| Compound | Functional | BE of the complex [kJ mol⁻¹] | Barrier to insertion [kJ mol⁻¹] | Product energy relative to separated reactants [kJ mol⁻¹] |
|---|---|---|---|---|
| formation of H3Si–Al(SiH3)–OH from Al(SiH3) and H3Si–OH by insertion | HSE06 (PySCF) | 45.28 | -12.53 | -182.75 |
| the insertion of SiCl2 into H3Si-Cl | MP2 (Psi4) | 16.95 | 42.99 | -154.51 |
| the insertion of Al(OH) into H3Si-F | ωB97M-V (Psi4, def2-TZVPD) | 11.81 | 64.10 | -114.28 |
| the insertion of SiHCl into H3SiH2Si-OH | CCSD(T) at the basis limit | 62.31 | -27.68 | -212.60 |